Computed values

r2SCAN+rVV10 gives rhombohedral CoAl₁₅Sb₁₂As₄ [R3m] an atomic volume of 27.2 Å³ per atom.
DFT (r2SCAN) predicts that tetragonal PrZnSbO [P4/nmm] (remark: 4f moments left out) has a magnetization M of 0.00 Bohr magnetons per atom.
DFT (r2SCAN) gives Tc4FeGe3 [P-31m] an atomic volume of 13.9 Å³ per atom.
hybrid DFT (HSE06) gives triclinic Al₇TiW₁₂O₄₈ [P1] a calculated E_g^dir of 2.38 eV.
DFT (r2SCAN) predicts that monoclinic Ta₂P₄O₁₅ [P2₁] has an atomic volume of 14.0 Å³ per atom.
DFT (r2SCAN) gives CaY2NS2 [P-3m1] an atomic volume of 19.1 Å³ per atom.
DFT (r2SCAN) gives ilmenite-type CuVO₃ [R3̄] a minimum site-exchange energy of two unlike atoms of 1.80 eV.
DFT-PBEsol predicts that tetragonal Ba₂IrO₄ [I4/mmm] has a bulk modulus B of 131 GPa.
DFT (r2SCAN) predicts that the (112̄0) surface plane of rhombohedral Si₁₉Te₈ [R3c] (remark: perhaps lowered by a distortion) has a surface formation energy of 0.82 J m-2.
G0W0@r2SCAN gives wurtzite lithium bromide a calculated G0W0 band gap of 8.02 eV. Experiment gives LiBr (NaCl structure, Fm-3m) a band gap of 7.6 eV.
DFT (r2SCAN) predicts that cubic Lu₂NiAg [Fm3̄m] has an E_f of -0.31 eV per atom.
DFT (r2SCAN) predicts that the (10-12) surface of Y7Ag3 [P63mc] has a surface formation energy of 1.03 J m-2.
DFT (r2SCAN) gives orthorhombic Cr₅Ga [Cmmm] a magnetization M of 0.50 Bohr magnetons per atom.
r2SCAN+rVV10 gives the (102) surface plane of tetragonal AgMg₂AlS₄ [I4̄2m] a surface formation energy of 0.77 J m-2.
r2SCAN+rVV10 gives tetragonal ordered ZnSn₀.₅Si₀.₅P₂ [I4̄] a calculated band gap of 1.43 eV.
r2SCAN+rVV10 predicts that Sc5Sb2Te [Pnma] has an atomic volume of 22.8 Å³ per atom.
r2SCANh predicts that CdCo7B16O32 [C2] has an atomic volume of 8.0 Å³ per atom.
r2SCAN+rVV10 gives orthorhombic K₃In₄Bi₄ [Immm] an E_f of -0.31 eV per atom.
band alignment (HSE06, as a correction to r2SCAN+rVV10) gives the (112̄0) surface plane of rhombohedral Ca₃MoO₆ [R3̄] (remark: from the mean of two faces 0.7 eV apart; about 0.6 eV less on a face of like energy) a HSE06 min(CBO, VBO) vs. CdTe of 0.44 eV and a HSE06 hole injection barrier from CdTe at the lowest-energy surface of 0.44 eV.
r2SCAN+rVV10 predicts that cubic Sc₃GaO [Pm3̄m] has a weighted surface energy of the Wulff shape of 1.524 J m-2, a relative area of the most exposed facet family in the Wulff construction of 47 %, a flatness of the Wulff polyhedron of 1, an equilibrium crystal shape (ECS) elongation of 1, an ECS sphericity of 0.95 and a formation energy of a 5 nm nanoparticle of -1.480 eV per atom.
r2SCAN+U predicts that La2Mo3O12 [C2/c] has a mass density of 4.87 g/cm^3 and a decomposition energy ΔE_d (compound minus competing phases) of -6 meV atom⁻¹. Experimentally, it has a density of 4.77 g/cm³ (given as specific gravity).
r2SCAN+U gives the neutral Mn vacancy (V(Mn)) in monoclinic CaLaMnNbO₆ [Pc] a net magnetic moment of the vacancy supercell relative to the pristine supercell of 3 μB.
DFT (r2SCAN) gives the (100) surface plane of cubic Laves phase CaNi₂ a surface formation energy of 1.26 J m-2.
DFT (r2SCAN) gives monoclinic MgV₃O₉ [C2/c] a G-modulus of 18 GPa and a Young's modulus E of 44 GPa.
DFT (r2SCAN) predicts that a neutral Te vacancy in AgGe3Te4 [Pm] has a net magnetic moment of the vacancy supercell relative to the pristine supercell of 0.00 μB.
r2SCAN+rVV10 gives the (110) surface of K2SiAs2 [Ibam] a surface formation energy of 0.33 J m-2.
DFT (r2SCAN) gives tetragonal UNi₂Ge₂ [I4/mmm] a mass density of 10.30 g/cm^3, a decomposition energy ΔE_d (compound minus competing phases) of 13 meV atom⁻¹, a cohesive energy (E_coh) of 5.03 eV per atom and a DOS at the Fermi level of 0.54 per eV per atom.
r2SCAN+U gives the (221̄) surface plane of monoclinic LaY₁₅Mo₁₆O₄₈ [Cm] a surface formation energy of 1.60 J m-2.
r2SCAN+rVV10 gives orthorhombic bismuth niobate [Pnna] a G-modulus of 35 GPa and a Young's modulus E of 94 GPa.
r2SCAN+rVV10 gives orthorhombic CuAsTe [Pnma] a mass density of 6.06 g/cm^3, a decomposition energy ΔE_d (compound minus competing phases) of -1 meV atom⁻¹, a cohesive energy (E_coh) of 3.28 eV per atom and a DOS at the Fermi level of 0.18 per eV per atom.
hybrid DFT (HSE06) predicts that orthorhombic CaPt₃O₆ [Cmmm] has a calculated E_g^dir of 1.14 eV.
DFT (r2SCAN) gives Ti26In26N13Cl [R3] (no spin) an atomic volume of 16.6 Å³ per atom.